{"formula": "4H-SiC substrate with its polar faces covered by nitrided SiO2", "case": "Si atom (bonded to 2 O at 1.64 to 1.66 Å, 1 N at 1.80 Å and 1 Si at 2.58 Å; 1.5 Å from the defect's centre; 2.6 Å into the amorphous SiO2 from the interface at the Si face (0001) of 4H-SiC) at an O vacancy (charge 0; 3.9 Å into the amorphous SiO2 from the interface at the Si face (0001) of 4H-SiC) in a stack", "xc": "r2SCAN ΔSCF on HSE06 geometries", "remark": "atoms' shifts narrowly missed their lab check; one small model of the interface; the frozen core made Si's shifts 12% too large in test molecules", "Si 2p core-level shift relative to the same atom in the defect-free structure [eV]": -0.74}
{"formula": "SiO2-covered Si(001)", "case": "Si atom (bonded to 1 O at 1.69 Å and 3 Si at 2.35 to 2.36 Å; 1.8 Å from the defect's centre; 0.7 Å into the Si from the interface) at a regular Si-Si bond with added H (charge -1; 0.3 Å into the amorphous SiO2 from the interface) in a stack", "xc": "HSE06 ΔSCF", "remark": "atoms' shifts narrowly missed their lab check; one small model of the interface; the passivant doesn't stay bonded at the defect; the frozen core made Si's shifts 12% too large in test molecules", "Si 2p core-level shift relative to the same atom in the defect-free structure [eV]": -0.43}
{"formula": "(001)-oriented monoclinic HfO2 on amorphous SiO2", "case": "Si atom (bonded to 3 O at 1.64 to 1.69 Å and 1 N at 1.67 Å; bonded to the added N; 0.6 Å into the amorphous SiO2 from the interface) at an O vacancy with added N (charge -1; 0.3 Å into the monoclinic HfO2 from the interface) in a stack", "xc": "PBEsol ΔSCF on HSE06 geometries", "remark": "atoms' shifts narrowly missed their lab check; one small model of the interface; the frozen core made Si's shifts 12% too large in test molecules", "ΔBE(Si 2p) vs. the interior mean of defect-free amorphous SiO2 [eV]": -1.64, "Si 2p core-level shift in the initial-state approximation, relative to the average for atoms inside the amorphous SiO2 in the absence of the defect [eV]": -0.90, "Si 2p binding energy shift arising from final-state effects, relative to the average line inside the amorphous SiO2 in the absence of the defect [eV]": -0.74}
{"formula": "Si4O5N2-covered Si(001)", "case": "Si atom (bonded to 1 H at 1.47 Å, 2 O at 1.64 to 1.68 Å and 1 N at 1.76 Å; bonded to the added H; 1.7 Å into the amorphous Si4O5N2 from the interface) at an O vacancy with added H (charge 0; spin moment 1 μB; 0.3 Å into the amorphous Si4O5N2 from the interface) in a stack", "xc": "PBEsol ΔSCF on HSE06 geometries", "remark": "atoms' shifts narrowly missed their lab check; one small model of the interface; the mean of any spin-split line; the frozen core made Si's shifts 12% too large in test molecules; includes this model's interface dipole", "Si 2p XPS chemical shift from the mean binding energy inside the defect-free silicon [eV]": 3.01}